[r2SCAN on r2SCAN+rVV10 geometries] hydroxylated monoclinic HfO2(-111), with 2.3 terminal OH and 2.3 bridging OH per nm², surface Hf atom (bonded to 6 O, and to O of the adsorbate; 1.9 Å below the adsorbate-free surface's top heavy atom; one of 2 alike) beside the adsorbed product of the step Mo(CO)6 → Mo(CO)5* + CO, coverage 0.76 per nm² (remark: the product may have lower forms): Bader charge of Hf (ground state) = 2.65 e, Bader charge of Hf (with the core hole, counting its charge) = 2.78 e, range of the initial-state Hf 4f7/2 shifts over the like atoms (highest less lowest) = 0.08 eV